Simulation summary

Zr2PbBaO6 (space group P4/mmm) was studied in DFT-PBEsol (remark: doubtful), where its hole effective mass mh* harmonically averaged over directions equals 1.517 m₀. Within DFT-PBE, Li2GeTeO6 (space group R3) (-1% biaxial strain in the (0001) plane) is found to have a hole effective mass mh* harmonically averaged over directions of 1.987 m₀, an E(ε) − E(0) of 1.950 meV atom⁻¹ and a mean in-plane normal stress in the tension-positive convention of -2.797 GPa. Within DFT (LDA), wurtzite GaP (+1.6% uniaxial strain along [11-20]) is found to have a hole effective mass mh* harmonically averaged over directions of 0.242 m₀, an E(ε) − E(0) of 2.285 meV atom⁻¹ and a uniaxial stress (tension positive) of 2.303 GPa. Experimentally, unstrained GaP (sphalerite, F-43m) has a hole mass of 0.67 m_e. Within SCAN, Hf2BiKO6 (space group Pmm2) (+1.5% uniaxial strain along [010]) (remark: doubtful) is found to have a hole effective mass mh* harmonically averaged over directions of 1.733 m₀. Tl2CO3 (space group C2/m) was studied in AM05 (remark: doubtful), where its hole effective mass mh* harmonically averaged over directions equals 2.447 m₀. PbGeSiO6 (space group P2) was studied in DFT-r2SCAN, where its hole effective mass mh* harmonically averaged over directions equals 3.008 m₀. PtZrS4 (space group P2/m) was studied in r²SCAN+D3(BJ), where its hole effective mass mh* harmonically averaged over directions equals 0.639 m₀. Within rVV10, MoWO6 (space group P2_1/m) (-2% biaxial strain in the (001) plane) is found to have a hole effective mass mh* harmonically averaged over directions of 1.724 m₀ and a mean in-plane normal stress in the tension-positive convention of -6.034 GPa.